With BEEF-vdW, we obtain for the Va$_\text{Co}$[0] defect (site 1 of 3) in V$_3$Co$_5$ (Cmmm) (calculated in a cell of 32 atoms) a density of states within about 0.4 eV of the Fermi energy of 1.165 states/eV per atom, a M$_{tot}$ per cell of 0.000 μ_B and a highest spin magnetic moment among all atomic sites of 0.000 μ_B. With GGA-PBEsol, we obtain for a neutral Te-on-Ge antisite in Y8Ge3SbTe4 (R-3m) (32-atom cell) a density of states within about 0.4 eV of the Fermi energy of 0.276 states/eV per atom. With GGA-PBEsol, we obtain for the Rh$_\text{Ga}$[0] defect (next to 4 Ga, 8 Rh and 2 Sc) in ScRh$_4$Ga$_3$ (Pmmm) (calculated in a cell of 32 atoms) a density of states within about 0.4 eV of the Fermi energy of 0.402 states/eV per atom. With r2SCAN+rVV10, we obtain for a two-dimensional structure of Sn$_3$CuO$_4$ a density of states within about 0.4 eV of the Fermi energy of 0.120 states/eV per atom. Calculations on the Ga$_\text{Si}$ defect (site 1 of 4) in Ge$_5$Si$_4$C (Imm2) (1 out of 20) with HSE06 yield a density of states within about 0.4 eV of the Fermi energy of 0.083 states/eV per atom. Calculations on Ta$_4$AlC$_3$ (P6$_3$/mmc) with TM yield a density of states within about 0.4 eV of the Fermi energy of 0.320 states/eV per atom. With r2SCAN+SOC, we obtain for the Te$_\text{Se}$ defect in TiSnS$_3$Se (Imm2) (1 out of 6) a density of states within about 0.4 eV of the Fermi energy of 0.159 states/eV per atom. With r²SCAN, we obtain for Cu substituting for Ni in Sc3NiAu2 (P4/mmm) (1 in 4) a density of states within about 0.4 eV of the Fermi energy of 0.704 states/eV per atom.